Simulation summary

- CaMgAu2Ga (F222, orthorhombic): DFT-HSE06 theoretical band-gap energy 0.00 eV
- Ga2SbTeSe3 (Cm, monoclinic): DFT-HSE06 theoretical band-gap energy 0.00 eV
- In3WTe2 (I4/mmm, tetragonal): r2SCAN-L formation energy from the elements 0.40 eV/atom
- Ni3O8 (R-3, rhombohedral): DFT-PBEsol (remark: not the ground state) average DOS within approximately ±0.4 eV of the Fermi level 0.460 states/eV per atom, DOS spin polarization near EF 19.55 %, G_VRH 73.73 GPa, Young's modulus (Voigt–Reuss–Hill average) 190.8 GPa, single-crystal elastic constant C11 248.7 GPa, single-crystal elastic constant C12 110.6 GPa
- Pt2AuHg3 (P4/mmm), at 3 GPa: HISS lowest zone-center optical phonon frequency (negative if imaginary) 38.34 cm⁻¹
- Ag2SrCdCl6 (R3, rhombohedral): MACE-MPA-0 (machine-learned potential) bulk modulus B 35 GPa
- Ga2Te5 (I4/m, tetragonal), +1.2% uniaxial strain along [001]: DFT-r2SCAN lowest zone-center optical phonon frequency (negative if imaginary) 65.31 cm⁻¹, one-third of the trace of the high-frequency dielectric tensor 12.05, polarization-averaged long-wavelength refractive index 3.471
- ordered MgSe0.25Te0.75 (I-42m, tetragonal), +1.6% biaxial strain in the (001) plane, other dimensions held: DFT-HSE06 theoretical band-gap energy 2.95 eV
- Y2Ru2Zn (Immm, orthorhombic), +2.4% shear strain between [010] and [100]: DFT-HSE06 theoretical band-gap energy 0.00 eV
- CsAgO2 (C2/c, monoclinic): r2SCAN+D3(BJ) cell volume per atom 24.0 Å3/atom
- CuAgBi (P63mc), on the lattice of CuInBi: DFT-r2SCAN average DOS within approximately ±0.2 eV of the Fermi level 0.406 states/eV per atom
- ordered In0.6Ga0.4P0.6As0.4 (Imm2, orthorhombic): DFT-r2SCAN cell volume per atom 24.5 Å3/atom